## gaseous MgCp2(OH2), name: aquabis(cyclopentadienyl)magnesium
ωB97M-V//ωB97X-D3(BJ) results
remark: more diffuse functions might bind the anion more
H 1s character of the excess-electron orbital in the rearranged anion: 15 %
Mg 3s character of the excess-electron orbital in the rearranged anion: 7 %
residual weight of the rearranged anion's excess-electron orbital after projection onto the occupied free-atom shells: 71 %
root-mean-square radius of the orbital occupied by the excess electron in the rearranged anion: 4.1 angstrom